[r²SCAN+U] VNa3NF5 [P-1]: net magnetic moment μ = 0.0 μB per atom